PbSrTi2O6 (Amm2)
functional: MACE-MPA-0 (machine-learned potential)
remark: without LO-TO splitting
highest zone-center phonon frequency: 774 cm⁻¹

α-GaPO4 (P3121)
functional: DFT-LDA
remark: without LO-TO splitting
highest zone-center phonon frequency: 1166 cm⁻¹